Simulation summary

crystal; space group; case; functional; result
BaSnO2Te; P4/mmm; -; PBE; lowest ω_opt(Γ) (< 0 if imaginary) -125.9 cm⁻¹
Ge3LiSr2; Pnnm; under uniaxial strain of -1% in the [010] direction; PBEsol; "DOS near EF (about ±0.4 eV) 0.251 states/eV per atom; strain energy per atom 0.603 meV atom⁻¹; uniaxial stress (+ tensile, − compressive) -0.800 GPa"